First-principles data

## Rb<sub>2</sub>YHfO<sub>3</sub>N in Cmce
r2SCAN+rVV10 results
rigidity modulus: 58 GPa
elastic modulus: 147 GPa

## Cu<sub>2</sub>MgMn<sub>2</sub>O<sub>6</sub> (copper magnesium manganese oxide) in C2/m
r2SCAN+U results
rigidity modulus: 45 GPa
elastic modulus: 122 GPa

## HfTiCN in P4/nmm
r2SCAN meta-GGA results
rigidity modulus: 204 GPa
elastic modulus: 485 GPa

## Aurivillius-phase lead bismuth niobate in Cmc2<sub>1</sub>
r2SCAN meta-GGA results
rigidity modulus: 42 GPa
elastic modulus: 104 GPa

## BaYS<sub>2</sub> (barium yttrium sulfide) in R-3m
r2SCAN meta-GGA results
rigidity modulus: 42 GPa
elastic modulus: 103 GPa

## Ti<sub>4</sub>MoB<sub>2</sub>HTe in C2/m
r2SCAN meta-GGA results
rigidity modulus: 123 GPa
elastic modulus: 300 GPa

## intermetallic LaPd in Cmcm
r2SCAN meta-GGA results
rigidity modulus: 18 GPa
elastic modulus: 49 GPa

## Pt<sub>4</sub>SnSi<sub>3</sub> (platinum tin silicide) in P2<sub>1</sub>
r2SCAN meta-GGA results
rigidity modulus: 41 GPa
elastic modulus: 114 GPa

## Ir<sub>2</sub>CuP<sub>2</sub>Br in I4/mmm
r2SCAN meta-GGA results
rigidity modulus: 48 GPa
elastic modulus: 127 GPa

## GeWO5 in P4/n
r2SCAN+U+rVV10 results
rigidity modulus: 58 GPa
elastic modulus: 137 GPa

## Nd<sub>4</sub>TeSe<sub>5</sub> in I-4
r2SCAN+rVV10 results
rigidity modulus: 34 GPa
elastic modulus: 87 GPa

## Cs<sub>2</sub>MgBr<sub>2</sub>Cl<sub>2</sub> in I4/mmm
r2SCAN meta-GGA results
rigidity modulus: 8 GPa
elastic modulus: 21 GPa